Calculated properties

W2Nb2S7Se (space group P1, #1) by rVV10 => mean density of states in a window of roughly ±0.4 eV centred on EF 0.525 states/eV per atom
Nb2Ta3C2N3 (space group P3m1, #156) by r2SCAN+SOC => mean density of states in a window of roughly ±0.4 eV centred on EF 0.431 states/eV per atom
Mn4GeS8 (space group R-3m, #166), neutral interstitial nitrogen (N_i), 26-atom supercell by BEEF-vdW => mean density of states in a window of roughly ±0.4 eV centred on EF 0.560 states/eV per atom, spin polarization P close to the Fermi level -19.29 %, total magnetization of the cell 25.5 Bohr magnetons, highest spin magnetic moment among all atomic sites 3.717 Bohr magnetons
Al8HfSc3 (space group Cm, #8), neutral aluminum monovacancy (V_Al) (site 4 of 4), 36-atom supercell by HSE => mean density of states in a window of roughly ±0.4 eV centred on EF 0.449 states/eV per atom
Mo2V3NbSi4 (space group Amm2, #38) by LDA => mean density of states in a window of roughly ±0.4 eV centred on EF 0.806 states/eV per atom
Ti3Nb2C5 (space group R-3m, #166) by r2SCAN+SOC => mean density of states in a window of roughly ±0.4 eV centred on EF 0.281 states/eV per atom
Rh3CaO4 (space group Pm-3n, #223), neutral calcium-on-rhodium antisite (Ca_Rh), 32-atom supercell by HISS => mean density of states in a window of roughly ±0.4 eV centred on EF 0.366 states/eV per atom
Nb2ZrK3O9 (space group P-3m1, #164), neutral potassium monovacancy (V_K) (site 1 of 2), 30-atom supercell by r2SCAN+D3(BJ)+SOC => mean density of states in a window of roughly ±0.4 eV centred on EF 0.466 states/eV per atom
Co2VSi3 (space group R3m, #160), platinum-on-cobalt substitution (Pt_Co) (next to 7 Si and 1 V), substituted fraction x = 1/8 by WC => mean density of states in a window of roughly ±0.4 eV centred on EF 0.359 states/eV per atom
Ca3Ni3Ga8 (space group P-1) by HISS => mean density of states in a window of roughly ±0.4 eV centred on EF 0.234 states/eV per atom
YAu5 (space group F-43m), neutral Au vacancy (6-fold site), 24-atom cell by LDA => mean density of states in a window of roughly ±0.4 eV centred on EF 0.441 states/eV per atom
GaCo7 (space group Fm-3m, #225), silicon-on-gallium substitution (Si_Ga), substituted fraction x = 1/4 by r²SCAN => mean density of states in a window of roughly ±0.4 eV centred on EF 0.752 states/eV per atom, spin polarization P close to the Fermi level -61.36 %, highest spin magnetic moment among all atomic sites 1.896 Bohr magnetons
Co2Zn2SnSi (space group Amm2) by GGA-PBEsol => mean density of states in a window of roughly ±0.4 eV centred on EF 0.596 states/eV per atom
Cu2YbLiP2 (space group P-3m1, #164) by BEEF-vdW => mean density of states in a window of roughly ±0.4 eV centred on EF 0.079 states/eV per atom
AlCu3Te4 (space group P-43m, #215) by r²SCAN => mean density of states in a window of roughly ±0.4 eV centred on EF 0.501 states/eV per atom
trinickel silicide (space group Pm-3m, #221) by WC => mean density of states in a window of roughly ±0.4 eV centred on EF 0.625 states/eV per atom